Simulation summary

In2Se [Pnnm], at 4 GPa / r2SCAN / density of states within about 0.4 eV of the Fermi energy 0.276 states/eV per atom
Sc6Zr3SO2 [C2/m] / r2SCAN / density of states within about 0.4 eV of the Fermi energy 0.863 states/eV per atom
ZrPt5Co2 [I4/mmm], spins alternating (001) planes / HSE12s / density of states within about 0.4 eV of the Fermi energy 0.263 states/eV per atom / maximum site-projected spin moment 2.583 μ_B
Hf1 S6 Sn3 Te2 [P3m1, trigonal] / HSE06+D3(BJ) / density of states within about 0.4 eV of the Fermi energy 0.121 states/eV per atom
Al3 Ge1 Mn1 Si1 Y3 [P-6, hexagonal], magnetic moments reversed on every other (10-10) plane / r2SCAN / density of states within about 0.4 eV of the Fermi energy 0.456 states/eV per atom / maximum site-projected spin moment 2.744 μ_B
Hg1 Pb1 Se6 Sn4 [P2/m, monoclinic] / PBEsol / density of states within about 0.4 eV of the Fermi energy 0.273 states/eV per atom
Cu12 Nb1 Ti2 [I4/m, tetragonal] / HSE06 / density of states within about 0.4 eV of the Fermi energy 0.461 states/eV per atom
Co1 Fe2 Pd8 [C2/m, monoclinic] / PBEsol / density of states within about 0.4 eV of the Fermi energy 0.898 states/eV per atom / spin polarization near the Fermi level -41.90 % / maximum site-projected spin moment 3.141 μ_B
Ag1 Cu2 Ga1 S4 [Pmn21, orthorhombic], [001] axis strained uniaxially by -3% / HSE06 / density of states within about 0.4 eV of the Fermi energy 0.514 states/eV per atom
PuAl3 [Pm-3m] / rVV10 / density of states within about 0.4 eV of the Fermi energy 1.099 states/eV per atom / maximum site-projected spin moment 4.861 μ_B
S8 Sn2 Ta1 Zr1 [P2/m, monoclinic] / SCAN+rVV10 / density of states within about 0.4 eV of the Fermi energy 0.196 states/eV per atom
Ge3 Ni1 Pd1 Ru2 Si1 [P1, triclinic], P1 configuration, 17% heteroatomic pairs / r2SCAN / density of states within about 0.4 eV of the Fermi energy 0.323 states/eV per atom
Co4 Mg2 Si4 Sr1 [I-42m, tetragonal], under 5 GPa / PBEsol / density of states within about 0.4 eV of the Fermi energy 0.501 states/eV per atom
Ca2 P3 Pt7 Sc1 [I-4m2, tetragonal] / HSEsol / density of states within about 0.4 eV of the Fermi energy 0.230 states/eV per atom
Ba4Cu2Au [P1], P1 order / BEEF-vdW / density of states within about 0.4 eV of the Fermi energy 0.829 states/eV per atom
Cu4 Hf1 Si4 Ti2 [Imm2, orthorhombic], under biaxial strain of +1% in the (010) plane / BEEF-vdW / density of states within about 0.4 eV of the Fermi energy 0.520 states/eV per atom